* hydroxylated anatase TiO2(001) surface bearing 4.7 terminal OH/nm², after 0.8 OH/nm² were substituted by Br, reaction OH(surface) + HBr(g) → Br(surface) + H2O(g), periodic surface cell, 1.28 nm² in area: RPBE//r²SCAN+rVV10 (remark: not checked against measurements; a rebuilt layer, which a real surface needn't reach) mean energy change of the reaction on going from zero to this coverage -0.12 eV
* (0001) face of α-quartz (SiO2), originally adsorbate-free and capped by Si-O-Si bridges, with 3.5 × 10¹⁴ O atoms/cm² each replaced by 2 F, reaction O(surface) + 2 HF(g) → 2 F(surface) + H2O(g), periodic surface cell, 1.44 nm² in area: HSE06//r²SCAN+rVV10 (remark: not checked against measurements; a rebuilt layer, which a real surface needn't reach) mean energy change of the reaction on going from zero to this coverage -1.46 eV, avg. reaction energy, initial coverage 2.8 nm⁻², final coverage as stated -2.34 eV
* rearranged form of amorphous Si3N4 with NH2 and NH, after adsorbing 6.9 HF per nm², reaction HF(g) → HF(surface, split or whole), 1.16 nm² cell: r²SCAN+rVV10 (remark: not checked against measurements; a rebuilt layer, which a real surface needn't reach; its edge-sharing tetrahedra may be unusually reactive; one patch of a glass that a learned potential made) mean energy change of the reaction on going from zero to this coverage -1.84 eV, avg. reaction energy, initial coverage 5.2 nm⁻², final coverage as stated -1.34 eV
* fluorinated bixbyite In2O3(111), with 3.4 bridging F per nm², after adsorbing 4.5 HF per nm², reaction HF(g) → HF(surface, split or whole), 1.78 nm² cell: HSE06//r²SCAN+rVV10 (remark: not checked against measurements; a rebuilt layer, which a real surface needn't reach) mean energy change of the reaction on going from zero to this coverage -1.09 eV, avg. reaction energy, initial coverage 3.4 nm⁻², final coverage as stated -1.09 eV
* aluminum (110) surface, bare before adsorption, with 17.8 × 10¹⁴ H atoms/cm² adsorbed, reaction H(g) → H(surface), periodic surface cell, 0.90 nm² in area: RPBE//r²SCAN+rVV10 (remark: r2SCAN+rVV10 missed its lab check; a rebuilt layer, which a real surface needn't reach) mean energy change of the reaction on going from zero to this coverage -2.15 eV
* initially bare α-Al2O3(0001) with 2.9 × 10¹⁴ O atoms/cm² each replaced by 2 Cl, reaction O(surface) + Cl2(g) → 2 Cl(surface) + 1/2 O2(g), periodic surface cell, 1.37 nm² in area: HSE06//r²SCAN+rVV10 (remark: not checked against measurements) mean energy change of the reaction on going from zero to this coverage -0.70 eV
* hydroxylated rutile SnO2(110), with 4.7 terminal OH and 4.7 bridging OH per nm², after replacing 9.3 OH per nm² by F, reaction OH(surface) + HF(g) → F(surface) + H2O(g), 1.29 nm² cell: HSE06//r²SCAN+rVV10 (remark: not checked against measurements; sensitive to the slab's thickness) mean energy change of the reaction on going from zero to this coverage -0.03 eV, avg. reaction energy, initial coverage 7.0 nm⁻², final coverage as stated 0.23 eV
* initially bare Au(100), after adsorbing 0.7 Br per nm², reaction HBr(g) → Br(surface) + 1/2 H2(g), 1.34 nm² cell: RPBE//r²SCAN+rVV10 (remark: r2SCAN+rVV10 missed its lab check) mean energy change of the reaction on going from zero to this coverage -0.33 eV
* initially bare RuAl(110), after adsorbing 8.0 Cl per nm², reaction HCl(g) → Cl(surface) + 1/2 H2(g), 1.00 nm² cell: RPBE//r²SCAN+rVV10 (remark: r2SCAN+rVV10 missed its lab check; r2SCAN+rVV10's magnetism here may be an artefact) mean energy change of the reaction on going from zero to this coverage -0.79 eV
* copper (111) surface, bare before adsorption, with 9.1 × 10¹⁴ H atoms/cm² adsorbed, reaction H(g) → H(surface), periodic surface cell, 0.66 nm² in area: RPBE//r²SCAN+rVV10 (remark: r2SCAN+rVV10 missed its lab check) mean energy change of the reaction on going from zero to this coverage -2.36 eV
* ruthenium (0001) surface, bare before adsorption, with 11.9 × 10¹⁴ F atoms/cm² adsorbed, reaction F(g) → F(surface), periodic surface cell, 0.76 nm² in area: rev-vdW-DF2//r²SCAN+rVV10 (remark: r2SCAN+rVV10 missed its lab check) mean energy change of the reaction on going from zero to this coverage -4.10 eV
* HF/hydroxylated Y2O3(111) (bixbyite, 3.1 HF per nm² adsorbed on a surface with 3.1 bridging OH per nm²), reaction HF(g) → HF(surface, split or whole), periodic surface cell, 1.94 nm² in area: r²SCAN+rVV10 (remark: not checked against measurements; a rebuilt layer, which a real surface needn't reach) mean energy change of the reaction on going from zero to this coverage -2.39 eV, avg. reaction energy, initial coverage 2.1 nm⁻², final coverage as stated -2.23 eV
* Si0.5Ge0.5(100)-(2×1), with one Cl on each dimer atom, after adsorbing 6.5 O per nm², reaction 1/2 O2(g) → O(surface), 1.23 nm² cell: rev-vdW-DF2//r²SCAN+rVV10 (remark: r2SCAN+rVV10 missed its lab check on metals; a rebuilt layer, which a real surface needn't reach; one random arrangement of the alloy) mean energy change of the reaction on going from zero to this coverage -3.73 eV, avg. reaction energy, initial coverage 3.3 nm⁻², final coverage as stated -3.84 eV
* iridium (100) surface, bare before adsorption, with 27.2 × 10¹⁴ H atoms/cm² adsorbed, reaction H(g) → H(surface), periodic surface cell, 1.18 nm² in area: rev-vdW-DF2//r²SCAN+rVV10 (remark: r2SCAN+rVV10 missed its lab check) mean energy change of the reaction on going from zero to this coverage -2.87 eV
* molybdenum (100) surface, bare before adsorption, with 7.6 × 10¹⁴ Cl atoms/cm² adsorbed, reaction 1/2 Cl2(g) → Cl(surface), periodic surface cell, 0.79 nm² in area: r²SCAN+rVV10 (remark: this method missed its lab check; r2SCAN+rVV10's magnetism here may be an artefact) mean energy change of the reaction on going from zero to this coverage -3.28 eV, avg. reaction energy, initial coverage 5.1 nm⁻², final coverage as stated -2.91 eV
* initially clean Si(100)-p(2×2) with buckled dimers after adsorption of 8.5 Br atoms per nm², reaction HBr(g) → Br(surface) + 1/2 H2(g), periodic surface cell, 1.18 nm² in area: HSE06//r²SCAN+rVV10 (remark: r2SCAN+rVV10 missed its lab check on metals; a rebuilt layer, which a real surface needn't reach) mean energy change of the reaction on going from zero to this coverage -1.23 eV
* initially bare surface of amorphous HfO2 with sulfur replacing 10.0 oxygen atoms per square nanometer, reaction O(surface) + 1/2 S2(g) → S(surface) + 1/2 O2(g), periodic surface cell, 1.20 nm² in area: rev-vdW-DF2//r²SCAN+rVV10 (remark: not checked against measurements; a rebuilt layer, which a real surface needn't reach; one patch of a glass that a learned potential made; the slab may be too thin) mean energy change of the reaction on going from zero to this coverage 2.17 eV
* tungsten (110) surface, bare before adsorption, with 7.1 × 10¹⁴ O atoms/cm² adsorbed, reaction 1/2 O2(g) → O(surface), periodic surface cell, 0.85 nm² in area: rev-vdW-DF2//r²SCAN+rVV10 (remark: r2SCAN+rVV10 missed its lab check) mean energy change of the reaction on going from zero to this coverage -4.34 eV, avg. reaction energy, initial coverage 4.7 nm⁻², final coverage as stated -4.32 eV
* reconstructed, initially bare β-Ga2O3(010) surface with 2.9 HBr/nm² adsorbed, reaction HBr(g) → HBr(surface, split or whole), periodic surface cell, 1.37 nm² in area: HSE06//r²SCAN+rVV10 (remark: not checked against measurements) mean energy change of the reaction on going from zero to this coverage -2.38 eV, avg. reaction energy, initial coverage 0.7 nm⁻², final coverage as stated -2.39 eV
* initially bare Pt(110), after adsorbing 4.6 Cl per nm², reaction Cl(g) → Cl(surface), 0.87 nm² cell: r²SCAN+rVV10 (remark: this method missed its lab check; its electronic state is in doubt; r2SCAN+rVV10's magnetism here may be an artefact) mean energy change of the reaction on going from zero to this coverage -3.49 eV
* initially bare amorphous-phase InGaZnO4 after a surface uptake of 6.9 × 10¹⁴ H atoms/cm², reaction 1/2 H2(g) → H(surface), periodic surface cell, 1.16 nm² in area: HSE06//r²SCAN+rVV10 (remark: not checked against measurements; a rebuilt layer, which a real surface needn't reach; one patch of a glass that a learned potential made) mean energy change of the reaction on going from zero to this coverage -0.52 eV, avg. reaction energy, initial coverage 5.2 nm⁻², final coverage as stated -0.35 eV
* initially bare monoclinic ZrO2(-111), after adsorbing 0.8 HF per nm², reaction HF(g) → HF(surface, split or whole), 1.33 nm² cell: rev-vdW-DF2//r²SCAN+rVV10 (remark: not checked against measurements) mean energy change of the reaction on going from zero to this coverage -1.90 eV
* initially bare GaAs(110), after adsorbing 8.9 HF per nm², reaction HF(g) → HF(surface, split or whole), 1.35 nm² cell: (RPA+rSE)@PBEsol//r²SCAN+rVV10 (remark: r2SCAN+rVV10 missed its lab check on metals) mean energy change of the reaction on going from zero to this coverage -0.81 eV
* initially bare AlN(10-10), after adsorbing 3.2 HCl per nm², reaction HCl(g) → HCl(surface, split or whole), 0.93 nm² cell: rev-vdW-DF2//r²SCAN+rVV10 (remark: not checked against measurements) mean energy change of the reaction on going from zero to this coverage -3.30 eV, avg. reaction energy, initial coverage 2.2 nm⁻², final coverage as stated -3.00 eV